| crystal | space group | system | theory | remark | result |
|---|---|---|---|---|---|
| TaWB2 | C2 | - | PET-OMat-S (machine-learned potential) | - | Γ-point frequency of the computational cell's topmost phonon branch 655.1 cm^-1 |
| wurtzite SiGe | P63mc | - | vdW-DF3-opt2 | - | Γ-point frequency of the computational cell's topmost phonon branch 403.1 cm^-1 |
| orthorhombic CdCaSrAsSb | Cmc2_1 | - | HSE06 hybrid DFT | - | Γ-point frequency of the computational cell's topmost phonon branch 215.9 cm^-1 |
| orthorhombic LaSCl | Pnma | - | r2SCAN meta-GGA | - | Γ-point frequency of the computational cell's topmost phonon branch 266.3 cm^-1 |
| monoclinic AlInZnSe2S2 | C2 | - | PET-OMAD-S (machine-learned potential) | - | Γ-point frequency of the computational cell's topmost phonon branch 429.5 cm^-1; energy of mixing ΔE_mix (reference states: ZnInAlS4 and ZnInAlSe4, both in space group I-4) 3.496 meV per atom |
| KTaO3 | Amm2 | - | DFT (PBEsol) | - | Γ-point frequency of the computational cell's topmost phonon branch 916.7 cm^-1 |
| Bi3SbSe4Te2 | Cm | - | rVV10 | - | Γ-point frequency of the computational cell's topmost phonon branch 162.1 cm^-1; energy of mixing ΔE_mix (reference states: Sb2Se2Te and Bi2Se2Te, both in space group R3m) 5.682 meV per atom |
| monoclinic GaCuTeS | Cc | - | HSE06 hybrid DFT | - | Γ-point frequency of the computational cell's topmost phonon branch 328.1 cm^-1; energy of mixing ΔE_mix (reference states: CuGaS2 and CuGaTe2, both in space group I-42d) 38.89 meV per atom |
| monoclinic SrH2Se2 | C2/m | - | r2SCAN+D3(BJ) | - | Γ-point frequency of the computational cell's topmost phonon branch 2410 cm^-1 |
| monoclinic BiYSe2F2 | Pm | - | r2SCAN+D3(BJ) | - | Γ-point frequency of the computational cell's topmost phonon branch 372.0 cm^-1; energy of mixing ΔE_mix (reference states: BiSeF and YSeF, both in space group P3m1) -14.24 meV per atom |
| tetragonal SnZn2GeP4 | I-4 | - | AM05 | - | Γ-point frequency of the computational cell's topmost phonon branch 371.6 cm^-1 |
| Tl2SBr6 | Fm-3m | - | HSE06 hybrid DFT | - | Γ-point frequency of the computational cell's topmost phonon branch 299.9 cm^-1 |
| orthorhombic Sn3Os2FeNb3Li3 | Imm2 | - | r2SCAN meta-GGA | - | Γ-point frequency of the computational cell's topmost phonon branch 440.8 cm^-1; energy of mixing ΔE_mix (reference states: LiNbFeSn and LiNbOsSn, both in space group F-43m) 5.540 meV per atom |
| monoclinic Cr5Re | P2/m | - | PET-OMat-S (machine-learned potential) | - | Γ-point frequency of the computational cell's topmost phonon branch 315.4 cm^-1 |
| zinc-blende ScN | F-43m | - | DFT (PBEsol) | - | Γ-point frequency of the computational cell's topmost phonon branch 609.9 cm^-1 |
| perovskite TiCdO3 | Pnma | - | DFT (PBEsol) | - | Γ-point frequency of the computational cell's topmost phonon branch 764.0 cm^-1 |
| triclinic Sc2Cl2IBr3 | P1 | - | HSE06+D3 | - | Γ-point frequency of the computational cell's topmost phonon branch 325.4 cm^-1; energy of mixing ΔE_mix (reference states: ScClI2 and ScClBr2, both in space group C2/m) 3.486 meV per atom |
| monoclinic TlInPBi | Cc | - | DFT (PBEsol) | - | Γ-point frequency of the computational cell's topmost phonon branch 298.0 cm^-1; energy of mixing ΔE_mix (reference states: In2PBi and Tl2PBi, both in space group I-42d) 3.052 meV per atom |
| orthorhombic ZrMnCu2Te4 | Fmm2 | - | DFT (PBEsol) | - | Γ-point frequency of the computational cell's topmost phonon branch 223.3 cm^-1; largest atomic spin magnetic moment 4.141 μB |
| orthorhombic ordered Mg0.25Cd0.75Te | Amm2 | - | r2SCAN meta-GGA | - | Γ-point frequency of the computational cell's topmost phonon branch 249.3 cm^-1 |
| cubic Mg7CaSe8 | F-43m | - | r2SCAN meta-GGA | - | Γ-point frequency of the computational cell's topmost phonon branch 312.2 cm^-1; energy of mixing ΔE_mix (reference states: MgSe and CaSe, both in space group F-43m) 22.18 meV per atom |
| K3Br2ClF6 | C2/m | - | r2SCAN meta-GGA | - | Γ-point frequency of the computational cell's topmost phonon branch 461.1 cm^-1; energy of mixing ΔE_mix (reference states: KClF2 and KBrF2, both in space group R-3m) 0.557 meV per atom |
| Si2SnGe | Fmm2 | - | r2SCAN meta-GGA | - | Γ-point frequency of the computational cell's topmost phonon branch 456.6 cm^-1 |
| orthorhombic VCa2O3 | Immm | under uniaxial strain of +1.6% in the [010] direction, other dimensions fixed | HSE06 hybrid DFT | - | Γ-point frequency of the computational cell's topmost phonon branch 504.9 cm^-1; largest atomic spin magnetic moment 2.416 μB; E_strain 2.524 meV per atom; uniaxial normal stress (compression negative) 3.967 GPa |
| orthorhombic Li2Rb2TeSe | Imma | - | HSE06 hybrid DFT | - | Γ-point frequency of the computational cell's topmost phonon branch 336.9 cm^-1; energy of mixing ΔE_mix (reference states: RbLiTe and RbLiSe, both in space group P4/nmm) 10.73 meV per atom |
| cubic Sn2Ca6NF | Fm-3m | - | SevenNet-0 (machine-learned potential) | - | Γ-point frequency of the computational cell's topmost phonon branch 385.9 cm^-1 |
| rhombohedral ZnMgKBO3Cl2 | R3 | - | HSE06 hybrid DFT | - | Γ-point frequency of the computational cell's topmost phonon branch 1290 cm^-1; energy of mixing ΔE_mix (reference states: KZn2BO3Cl2 and KMg2BO3Cl2, both in space group R32) -1.649 meV per atom |
| tetragonal Cd4MgSeS4 | I-4 | - | HSE06 hybrid DFT | - | Γ-point frequency of the computational cell's topmost phonon branch 330.9 cm^-1; energy of mixing ΔE_mix (reference states: MgCd4S5 and MgCd4Se5, both in space group I-4) -1.765 meV per atom |
| rhombohedral Co3CrTa2 | R-3m | - | r2SCAN meta-GGA | doubtful: the cells may be in different spin or electronic states, so their differences needn't come from the stated change | Γ-point frequency of the computational cell's topmost phonon branch 351.6 cm^-1 |
| orthorhombic ordered Mo1.5W0.5N | Pmm2 | - | SevenNet-0 (machine-learned potential) | - | Γ-point frequency of the computational cell's topmost phonon branch 518.9 cm^-1; energy of mixing ΔE_mix (reference states: Mo2N and W2N, both in space group Pmmn) 14.71 meV per atom |
| cubic NbAlCa2O6 | Fm-3m | - | r2SCAN meta-GGA | - | Γ-point frequency of the computational cell's topmost phonon branch 907.7 cm^-1 |
| monoclinic VMgO2 | C2/m | ε_[100] = -1%, uniaxial | r2SCAN meta-GGA | - | Γ-point frequency of the computational cell's topmost phonon branch 579.4 cm^-1; largest atomic spin magnetic moment 2.263 μB; E_strain 0.792 meV per atom; uniaxial normal stress (compression negative) -2.668 GPa |